Computed values

OH- and NH-terminated β-Si3N4(0001) (6.0 OH/nm², 6.0 NH/nm²), reaction O-[C3H9Si]* + MoO2Cl2 → O-MoOCl2(O[C3H9Si])* at a full inhibitor layer of (dimethylamino)trimethylsilane (bound by SiMe3(NMe2) + H* → SiC3H9* + C2H7N; 2.0 per nm²), 10 Pa gas pressure, 1.50 nm² cell / transition-state theory on HSE06-D3(BJ)//r²SCAN+rVV10 (remark: not checked against measurements; the slab has a lower form; with estimated vibrations) / log10 of the net rate per site in s⁻¹, ignoring competing reactions (250 °C): -22.0 / log10 of the net rate per site in s⁻¹, ignoring competing reactions (400 °C): -17.2 / log10 of the net rate per site in s⁻¹, ignoring competing reactions (550 °C): -14.1
amorphous SiO2 with 4.1×10¹⁴ OH/cm², reaction O-[C4H12NSi]* + RuCp2 → O-Ru(C5H5)* + [C4H12NSi]C5H5 (RuCp2 = bis(cyclopentadienyl)ruthenium) at a full inhibitor layer of bis(dimethylamino)dimethylsilane (bound by SiMe2(NMe2)2 + H* → SiC4H12N* + C2H7N; 2.1 per nm²), less one molecule per cell,, 10 Pa gas pressure, 1.45 nm² cell / transition-state theory on HSE06-D3(BJ)//r²SCAN+rVV10 (remark: not checked against measurements; a higher saddle may lie on the way; from a constrained structure, not a true saddle; one patch of a glass that a learned potential made; the reference layer relaxed to a lower form; the slab has a lower form; with estimated vibrations) / log10 of the net rate per site in s⁻¹, ignoring competing reactions (150 °C): -39.6 / log10 of the net rate per site in s⁻¹, ignoring competing reactions (250 °C): -32.2 / log10 of the net rate per site in s⁻¹, ignoring competing reactions (350 °C): -27.1
bare Mo(110) slab, reaction Mo(PhEt)2 → C16H19Mo* + H* (by C-H scission; Mo(PhEt)2 = bis(ethylbenzene)molybdenum) at a full inhibitor layer of (dimethylamino)trimethylsilane (bound by SiMe3(NMe2) → SiC5H14N* + ½ H2; 2.0 per nm²), less one molecule per cell,, 10 Pa gas pressure, 1.54 nm² cell / transition-state theory on r²SCAN+rVV10 (remark: not checked against measurements; a structure isn't fully relaxed; assumes that the H is carried off; with estimated vibrations) / log10 of the net rate per site in s⁻¹, ignoring competing reactions (150 °C): 4.2 / log10 of the net rate per site in s⁻¹, ignoring competing reactions (250 °C): 4.1 / log10 of the net rate per site in s⁻¹, ignoring competing reactions (350 °C): 4.1
amorphous Al2O3 with 7.2×10¹⁴ OH/cm², reaction [C5H7O2]* + Ru(EtCp)2 → EtCp* + [C5H7O2]Ru(EtCp)* (Ru(EtCp)2 = bis(ethylcyclopentadienyl)ruthenium) at a full inhibitor layer of acetylacetone (enol) (bound by Hacac + OH* → C5H7O2* + H2O; 3.6 per nm²), less one molecule per cell,, 10 Pa gas pressure, 1.11 nm² cell / transition-state theory on HSE06-D3(BJ)//r²SCAN+rVV10 (remark: not checked against measurements; from a constrained structure, not a true saddle; one patch of a glass that a learned potential made; the final products' energy is unknown; the slab has a lower form; with estimated vibrations) / log10 of the net rate per site in s⁻¹, ignoring competing reactions (150 °C): -71.0 / log10 of the net rate per site in s⁻¹, ignoring competing reactions (250 °C): -57.9 / log10 of the net rate per site in s⁻¹, ignoring competing reactions (350 °C): -49.0
bare Ru(0001) slab, reaction Hf(OtBu)4 → Hf(OtBu)3* + OtBu* (Hf(OtBu)4 = tetrakis(tert-butoxo)hafnium) at a full inhibitor layer of butanethiol (bound by BuSH → C4H9S* + ½ H2; 5.7 per nm²), 10 Pa gas pressure, 1.57 nm² cell / transition-state theory on optB88-vdW//r²SCAN+rVV10 (remark: not checked against measurements; a surface atom is drawn up, over an unknown barrier; from a constrained structure, not a true saddle; the final products' energy is unknown; with estimated vibrations) / log10 of the net rate per site in s⁻¹, ignoring competing reactions (150 °C): -104.0 / log10 of the net rate per site in s⁻¹, ignoring competing reactions (250 °C): -85.1 / log10 of the net rate per site in s⁻¹, ignoring competing reactions (350 °C): -72.3
TiN(111) with θ(O) = 1 at the next N sites and θ(H) = 1/3 on top of the O, reaction O-H* + HfCp2Me2 → O-Hf(C5H5)2Me* + CH4 (HfCp2Me2 = bis(cyclopentadienyl)dimethylhafnium), 10 Pa gas pressure, 0.93 nm² cell / transition-state theory on r²SCAN+rVV10 (remark: this method missed its lab check on sticking probabilities; a higher saddle may lie on the way) / log10 of the net rate per site in s⁻¹, ignoring competing reactions (150 °C): 1.4 / log10 of the net rate per site in s⁻¹, ignoring competing reactions (250 °C): 0.9 / log10 of the net rate per site in s⁻¹, ignoring competing reactions (350 °C): 0.5 / log10 of the net rate per site in s⁻¹, ignoring competing reactions (450 °C): 0.3
bare W(110) slab, reaction HfCp(NMe2)3 → Hf(C5H5)(NMe2)2* + NMe2* (HfCp(NMe2)3 = (cyclopentadienyl)tris(dimethylamido)hafnium) at a full inhibitor layer of butylphosphonic acid (bound by BuPO3H2 → PC4H10O3* + ½ H2; 5.4 per nm²), 10 Pa gas pressure, 1.48 nm² cell / transition-state theory on rev-vdW-DF2//r²SCAN+rVV10 (remark: not checked against measurements; a surface atom is drawn up, over an unknown barrier; from a constrained structure, not a true saddle; the final products' energy is unknown; with estimated vibrations) / log10 of the net rate per site in s⁻¹, ignoring competing reactions (150 °C): -117.8 / log10 of the net rate per site in s⁻¹, ignoring competing reactions (250 °C): -96.6 / log10 of the net rate per site in s⁻¹, ignoring competing reactions (350 °C): -82.2
amorphous HfO2 with 6.7×10¹⁴ OH/cm², reaction C5H13O3Si* + H2 → C5H14O3Si + H* at a full inhibitor layer of trimethoxy(propyl)silane (bound by Si(nPr)(OMe)3 + H* → SiC5H13O2* + CH4O; 2.5 per nm²), 10 Pa gas pressure, 1.19 nm² cell / transition-state theory on optB88-vdW//r²SCAN+rVV10 (remark: r2SCAN+rVV10 missed its lab check on layers' densities and losses; a higher saddle may lie on the way; an approximate top, which may be no true saddle; an unconfirmed saddle; one patch of a glass that a learned potential made; the loss may only thin the layer; the reference surface relaxed to a lower form; the saddle may be that of another motion; with estimated vibrations) / log10 of the net rate per site in s⁻¹, ignoring competing reactions (150 °C): -23.4 / log10 of the net rate per site in s⁻¹, ignoring competing reactions (250 °C): -16.7 / log10 of the net rate per site in s⁻¹, ignoring competing reactions (350 °C): -12.3 / log10 of the net rate per site in s⁻¹, ignoring competing reactions (450 °C): -9.4